Calculated properties

1. PtLi2H6 (Fm-3m), Ga atom occupying a Pt lattice site (Ga_Pt), 1 in 8: PBEsol net μ_spin per cell 1 Bohr magnetons, largest atomic spin magnetic moment 0.101 Bohr magnetons
2. Hg2CdSeO6 (P-1), Cl atom occupying an O lattice site (Cl_O) (site 1 of 6), 1 in 24: PBEsol+D3 net μ_spin per cell 1 Bohr magnetons, largest atomic spin magnetic moment 0.213 Bohr magnetons
3. CaAlSiO4F (C2/c), Bi substituting for Si, 1 in 4: PBEsol+D3(BJ) net μ_spin per cell 1 Bohr magnetons, largest atomic spin magnetic moment 0.164 Bohr magnetons
4. 15R-ZnS (R3m), C substituting for S (site 4 of 5), 20% C: PBEsol (remark: doubtful: the moment doesn't fit the electron count, so bands are partly filled on this k-mesh) net μ_spin per cell 0.546 Bohr magnetons, largest atomic spin magnetic moment 0.216 Bohr magnetons
5. ZrRuI6 (P31m), Y substituting for Zr, 1 in 6: rVV10 net μ_spin per cell 1 Bohr magnetons, largest atomic spin magnetic moment 0.218 Bohr magnetons
6. Ni2PdSc (P4/mmm), Cu atom occupying a Pd lattice site (Cu_Pd), 1 in 8: EV93 (remark: doubtful) net μ_spin per cell 3.019 Bohr magnetons
7. hexagonal TiZnO3, Na atom occupying a Ti lattice site (Na_Ti), 1 in 8: WC net μ_spin per cell 3 Bohr magnetons, largest atomic spin magnetic moment 0.438 Bohr magnetons
8. MnCl2Br2 (P-1), Bi atom occupying a Mn lattice site (Bi_Mn), 1 in 6: HSE06 net μ_spin per cell 14 Bohr magnetons, largest atomic spin magnetic moment 3.489 Bohr magnetons
9. SO3 (P21/c), Sn substituting for S, 1 in 8: rVV10 net μ_spin per cell 2 Bohr magnetons, largest atomic spin magnetic moment 0.798 Bohr magnetons
10. MgCr2O4 (Cmcm), neutral O vacancy (next to 4 Cr), 42-atom cell: r2SCAN (remark: not the ground state) net μ_spin per cell 36 Bohr magnetons, largest atomic spin magnetic moment 2.557 Bohr magnetons
11. cubic perovskite BaNbO3 (Pm-3m), Mn substituting for Nb, 12.5% Mn: r2SCAN (remark: doubtful) net μ_spin per cell 3.402 Bohr magnetons
12. Al5P4Sb (Cm), neutral vacant Al site (Va_Al) (site 3 of 5), 50-atom cell: r2SCAN net μ_spin per cell 1 Bohr magnetons, largest atomic spin magnetic moment 0.145 Bohr magnetons